DFT results

| Formula | Symmetry | Case | Functional | Remark | Result |
|---|---|---|---|---|---|
| InGaAl2P2Sb2 | Pm, #6 | - | PBEsol | - | formation energy from the elements -0.2 eV per atom |
| SrBaF4 | R-3m, #166 | - | PET-MAD-S 1.6 (machine-learned potential) | - | formation energy from the elements -4.2 eV per atom |
| Ir3SnPb2 | R32, #155 | - | PBEsol | - | volume per atom 20 A^3/atom |
| Na2YAgI2Br4 | P1 | - | r2SCAN | - | bulk modulus K 17 GPa |
| TiWP2 | P-3m1, #164 | - | MACE-MPA-0 (machine-learned potential) | - | C44 225.0 GPa; ν (Hill average) 0.271; longitudinal sound velocity vl (polycrystalline) 7.223 km s⁻¹; transverse sound velocity vt of the polycrystalline aggregate 4.048 km s⁻¹; ΘD (elastic) 550.9 K |
| SrTiF6 | R-3 | - | B3LYP | - | calculated minimum direct band gap 7.258 eV |
| Sr2Pd | I4/mmm, #139 | - | AM05 | - | electronic DOS in a window of about ±0.2 eV centered on the Fermi energy 0.618 states/eV per atom; Fermi velocity averaged over the Fermi surface 3.903 10⁵ m/s |
| CdSiN2 | I-42d, #122 | under 6 GPa | r2SCAN | - | cell length a 4.775 Å; lattice parameter c 8.053 Å; calculated density 6.096 g/cm3; mean nearest-neighbour (NN) spacing 1.865 Å; shortest N–neighbor distance in the first coordination shell 1.733 Å; longest N bond length in the first coordination shell 1.733 Å |
| Ga2S2Te | Cc | -3% uniaxial strain along [100] | HSE06 | - | calculated band gap Eg 2.6 eV |
| BaIn2Sb | P4mm, #99 | - | PET-OMat-S (machine-learned potential) | - | C44 16.81 GPa; ν (Hill average) 0.245; longitudinal sound velocity vl (polycrystalline) 2.642 km s⁻¹; transverse sound velocity vt of the polycrystalline aggregate 1.534 km s⁻¹; ΘD (elastic) 155.4 K |
| SiSbTe3 | P21/m, #11 | - | rVV10 | - | volume per atom 31 A^3/atom |
| AgBO2 | C2/c, #15 | - | rev-vdW-DF2 | without LO-TO splitting | highest optical phonon frequency at Γ 1206 1/cm |